First-principles data

r2SCAN meta-GGA gives a Ga atom (bonded to 4 O; 3.89 Å from the defect) at interstitial H (charge -1; as H on metal; nearest metals Ga at 1.5 Å, Ga at 2.5 Å, Ga at 2.8 Å, Ga at 3.0 Å and Ga at 3.2 Å) in amorphous Ga2O3 (remark: such values missed their lab check; a learned potential made the glass; usually not the lowest form at this charge; includes a lasting rearrangement of the glass) a ⁷¹Ga quadrupolar coupling constant C_Q of -25.5 MHz and a quadrupole asymmetry parameter η of 0.29. ωB97X-D3(BJ) predicts that the transition state of the gas-phase ligand exchange Mo(CH2CHCH2)Cp(CO)2 + GeH4 → MoHCp(CO)2 + GeH3CH2CHCH2 (singlet path, step 2 of 2) has a Mo–C separation for the bond that undergoes scission in the reaction of 2.49 Å, a Mayer bond order of the Mo–C bond broken in the reaction of 0.40, a Ge–H separation for the bond that undergoes scission in the reaction of 2.47 Å, a Mayer bond order of the Ge–H bond broken in the reaction of 0.06, a Mo-H bond distance (bond that forms during the reaction) of 1.70 Å and a Mayer bond order of the new Mo–H bond made by the reaction of 0.80. r²SCAN+rVV10 gives a C atom (bonded to H, 2 C and Ru, and to Ru of the surface) of intact adsorbed RuCp2 on bare Ru(0001) surface (θ = 0.99 nm⁻²) (remark: partly dissociated, with a bond stretched by over 18%) a bond length d(C-H) of 1.13 Å, a d(C–C) of 1.49 Å, a bond length d(C-Ru) of 2.40 Å, a d(C–Ru_surf) of 2.14 Å and a vertical position with respect to the top non-H surface atom prior to adsorption of 2.1 Å. RPBE on rescaled r²SCAN geometries gives a P_i center in TiSi (No. 62) (minimum-energy configuration, P uptake from P2 gas) (remark: not checked against measurements) a solution energy without ZPE correction of 2.13 eV and a solution energy E_sol with r²SCAN ZPE of 2.17 eV. RPBE on r²SCAN geometries predicts that Ca migration by the vacancy mechanism in Ni2Al3 (P-3m1) (on Ni's site, paired with a vacancy of Ni, rich limits set by the pure elements or spontaneous vacancies, ignoring other compounds) (remark: the same calculation in r2SCAN missed its lab check; an upper bound; diffusion in real samples may be far faster) has an activation energy of diffusion with equilibrium vacancies, Ni-rich of 2.60 eV and an activation energy of diffusion with equilibrium vacancies, Al-rich of 1.11 eV. transition-state theory with Eckart tunneling on ωB97M-V//ωB97X-D3(BJ) gives the protonolysis reaction ReF6 + HN(CH3)2 → Re(N(CH3)2)F5 + HF in the gas phase (remark: this method missed its lab check on rates; strong spin-orbit coupling is left out) a log10 per-collision reaction probability (HPL, 100 °C) of -10.5, a log10 per-collision reaction probability (HPL, 200 °C) of -9.5, a log10 per-collision reaction probability (HPL, 300 °C) of -8.8 and a log10 per-collision reaction probability (HPL, 400 °C) of -8.4. rev-vdW-DF2 predicts that the band of the antisymmetric deformation of CH3 bonded to N (mixed with the umbrella of CH3 bonded to N; 12 modes per cell) at the reacting site after the step O-H* + Hf(NMe2)4 → O-Hf(NMe2)3* + HNMe2 on 4H-SiC(0001):OH (1 OH per top Si) (cell covering 1.0 square nanometres) (remark: an idealized termination; the product may have lower forms) has an intensity-weighted harmonic frequency ΣI_iω_i/ΣI_i of 1449 1/cm. r²SCAN+rVV10 gives the reaction O-H* + Ta(NtBu)(NMe2)3 → O-Ta(NtBu)(NMe2)2* + HNMe2 (first ligand exchange) on hydroxylated α-Al2O3(0001), with 15.3 bridging OH per nm² (1.37 nm² cell) (remark: this method missed its lab check on barriers; a lower path may exist) a transition-state energy above the adsorbed reactants of 0.78 eV, a transition state energy E_TS referenced to the non-interacting reactants of -0.34 eV and a reverse energy barrier from the product state before desorption of 0.02 eV. rev-vdW-DF2 gives an ordered monolayer of the thiol C12H10S (R-SH → RS* + H*, R = biphenyl-4-yl, H* on a surface anion) on clean rutile SnO2(110) (1-molecule cell, 2.33 molecules/nm²) (remark: not checked against measurements; sensitive to the slab's thickness) a reaction energy per molecule relative to the uncoated surface and gas-phase molecules (negative = favorable) of -2.62 eV and a monolayer formation energy per unit area from the uncoated surface and the gas (negative if favourable) of -6.1 eV/nm². r2SCAN meta-GGA gives tetragonal (P42/nmc) HfO2 with Si on 3.12% of the cation sites and Ce on 3.12% of the cation sites (stress-free, one quasi-random Hf30SiCeO64 cell) (remark: not checked against measurements; the tetragonal cell is distorted, and is tetragonal only on average) a pseudocubic lattice parameter, shortest axis of 5.065 Å, a middle pseudocubic lattice parameter of 5.088 Å and a largest pseudocubic lattice parameter of 5.222 Å. r2SCAN meta-GGA gives the N_O-Al_Ti complex in anatase (TiO2) (charge +1, C1 but nearly Cs symmetry, local vibrational mode: the only one, mainly a stretch of O-N) (remark: its lab check passed, but had no case like this) a ν_harm(¹⁵N) − ν_harm(¹⁴N) for isotopic substitution of the defect N of -19.4 1/cm and a Δω_harm (¹⁶O → ¹⁸O at an O site 1.34 Å from the defect N) of -30.9 1/cm. RPBE gives TiSi2 (No. 63) (C49, axes ordered a < c < b, (001)[100] shear, other stress components relaxed) (remark: not checked against measurements; in r2SCAN an instability sets in before the peak) an engineering shear strain γ at the ideal shear strength of 21 %.